{"formula": "Ti3NbC4", "sg": "No. 215", "case": "under uniaxial strain of +2% in the [110] direction", "xc": "LDA", "volume [Å³ per atom]": 13}
{"formula": "Bi4O4TeSe", "sg": "No. 65", "case": "under uniaxial strain of +1% in the [010] direction", "xc": "r2SCAN", "energy relative to the unstrained structure [meV/atom]": 0.461, "σ_uniaxial (tensile > 0) [GPa]": 0.937}
{"formula": "Cd2SSe", "sg": "No. 115", "xc": "vdW-DF2", "theoretical bandgap energy [eV]": 0.4}
{"formula": "3C-silicon carbide", "case": "under uniaxial strain of +2.4% in the [001] direction", "xc": "RPBE", "energy relative to the unstrained structure [meV/atom]": 6.062, "σ_uniaxial (tensile > 0) [GPa]": 7.851}
{"formula": "MgCdZn2Se4", "sg": "No. 6", "case": "using the MgCdZn2S4 cell parameters", "xc": "mBJ", "theoretical bandgap energy [eV]": 3.0}
{"formula": "L12 NbRu3", "case": "7.5 GPa", "xc": "r2SCAN", "bulk modulus K [GPa]": 323}
{"formula": "GaAlNSb", "sg": "No. 8", "xc": "PBE+D3(BJ)", "remark": "doubtful: it includes the strain energy of another functional's geometry", "E_form [eV per atom]": -0.3}
{"formula": "In4PAsSb2", "sg": "No. 25", "xc": "PET-OMat-S (machine-learned potential)", "min. optical phonon freq. at Γ (imag. as negative) [cm-1]": 33.92}
{"formula": "SrPbNd4O8", "sg": "No. 38", "case": "(010) biaxial strain, ε = +3%", "xc": "r²SCAN+rVV10", "largest local magnetic moment (spin contribution) [Bohr magnetons]": 2.915}
{"formula": "Ti2CdN2", "sg": "No. 99", "xc": "RPBE", "volume [Å³ per atom]": 17}
{"formula": "InBN2", "sg": "P3m1", "xc": "LAK", "conduction-band effective mass [m0]": 0.22}
{"formula": "HfTaC2", "sg": "No. 115", "xc": "PBEsol", "min. optical phonon freq. at Γ (imag. as negative) [cm-1]": 126.2}